DFT results

Sr4In3Ge4 [C2/m] | DFT-r2SCAN | formation enthalpy: -0.60 eV per atom
mercury(I) oxide [C2/c, monoclinic] | DFT-HSE06 | computed smallest valence-to-conduction band separation at the same k-point: 1.80 eV | computed fundamental gap including spin–orbit effects: 1.54 eV
LiIr2Al [Fm-3m] | DFT-r2SCAN | magnetization M: 0.00 μ_B/atom
KAlH2F2 [P4/mmm, tetragonal], gap: HSE06, wavelength: 589, thickness: 500 | r2SCAN+rVV10 with independent particles and HSE06's gap, at long wavelengths | n(0) (IPA): 1.52 | static birefringence Δn (IPA): 0.031